{"compound": "Cs4KAu5", "space_group": "P4/mmm", "method": "DFT (r2SCAN)", "enthalpy of formation [eV per atom]": -0.36}
{"compound": "Sn2S2SeTe", "space_group": "Pm", "system": "2D sheet, 1L", "method": "r²SCAN+D3(BJ)", "enthalpy of formation [eV per atom]": -0.30}
{"compound": "PdAl3", "space_group": "Pnma", "method": "DFT-LDA", "remark": "doubtful: it includes the strain energy of another functional's geometry", "enthalpy of formation [eV per atom]": -0.49}
{"compound": "K3InBr4", "space_group": "I4/mmm", "method": "hybrid DFT (HSE06)", "enthalpy of formation [eV per atom]": -1.63}
{"compound": "Hf12CoPt3", "space_group": "Fm-3", "method": "BEEF-vdW", "enthalpy of formation [eV per atom]": -0.35}
{"compound": "Mg5Zn7Ge6O24", "space_group": "P1", "method": "SevenNet-l3i5 (machine-learned potential)", "enthalpy of formation [eV per atom]": -1.89}
{"compound": "Au3Cu", "space_group": "R-3m", "observed": "Au3Cu (phase not stated): formation enthalpy -16.1 kJ/mol (298 K)", "method": "BEEF-vdW", "remark": "doubtful: it includes the strain energy of another functional's geometry", "enthalpy of formation [eV per atom]": 0.03}
{"compound": "ordered In0.5Ga0.5N", "space_group": "Pmc21", "method": "DFT (PBEsol)", "enthalpy of formation [eV per atom]": -0.26}
{"compound": "Au2HgGeS4", "space_group": "Pmn21", "method": "rMS-RPBEl", "remark": "doubtful: it includes the strain energy of another functional's geometry", "enthalpy of formation [eV per atom]": -0.01}
{"compound": "Ca5MgS6", "space_group": "C2/m", "method": "DFT (PBEsol)", "enthalpy of formation [eV per atom]": -2.08}
{"compound": "CaMo2O6", "space_group": "C2/m", "method": "mBEEF", "remark": "doubtful: it includes the strain energy of another functional's geometry", "enthalpy of formation [eV per atom]": -2.46}
{"compound": "Ti3TaSn2", "space_group": "P-3m1", "method": "vdW-DF-C09", "remark": "doubtful: it includes the strain energy of another functional's geometry", "enthalpy of formation [eV per atom]": -0.33}